[RPBE on rescaled r2SCAN geometries] MoSi₂ (space group I4/mmm), one H atom captured by the Mo monovacancy, H neighboring 1 Si, incl. Mo vacancy formation, μ_H from H₂(g), μ_Mo from pure Mo (remark: not checked against measurements; vacancy energies converge slowly with the cell's size in this crystal): energy of solution ΔE_sol (ZPE not included) = 4.32 eV, heat of solution with the ZPE correction calculated in r2SCAN = 4.37 eV
[PBEsol on r2SCAN geometries] hafnium interstitial in amorphous W₃₆Si₁₄N₅₀, initially placed in the largest voids and relaxed, averaged over sites (remark: not checked against measurements; a learned potential made the glass; an estimate, as the glass settled further at some sites): incorporation energy with respect to bulk Hf = -2.74 eV
[RPBE on rescaled r2SCAN geometries] WN (space group Pm-3m), Br trapped at a vacancy of N, Br next to 4 W and 8 N, including the vacancy's formation, Br taken from HBr with release of H2, removed N referred to the pure element (remark: not checked against measurements; the small cell strains the trapped impurity, raising its energy): energy of solution ΔE_sol (ZPE not included) = 5.66 eV, heat of solution with the ZPE correction calculated in r2SCAN = 5.68 eV
[optB86b-vdW on r2SCAN geometries] NbB₂ (space group P6/mmm), point defect Ga_Nb (remark: not checked against measurements): solution energy of Ga relative to bulk Ga and bulk Nb = 4.30 eV
[DD-PBE0 on r2SCAN geometries] antimony interstitial in amorphous Si₃N₄, charge +1, Fermi level at the gap centre, ⟨lowest-energy site⟩ averaged over the simulation cells (remark: not checked against measurements; a learned potential made the glass; the guest binds to a flaw of the glass in some cells): formation energy with μ_Sb set to the energy of an isolated Sb atom = 0.53 eV
[PBEsol on r2SCAN geometries] Ni₂Al₃ (space group P-3m1), point defect In_Al, lowest of the nonequivalent sites, elemental-reference or zero-vacancy-energy bounds for the rich limits, equilibrium with other compounds disregarded (remark: not checked against measurements): dissolution energy of In from bulk In (Ni-rich) = -0.11 eV, dissolution energy of In from bulk In (Al-rich) = 0.92 eV
[PBEsol on r2SCAN geometries] Ti₂AlC (space group P6₃/mmc), point defect Li_Ti (remark: not checked against measurements; a structure wasn't relaxed in its final electronic state): solution energy of Li relative to bulk Li and bulk Ti = 3.10 eV
[r2SCAN] potassium interstitial in amorphous Ta₅₀C₂₅N₂₅, initially placed in the largest voids and relaxed, averaged over sites (remark: not checked against measurements; a learned potential made the glass): incorporation energy with respect to bulk K = 3.41 eV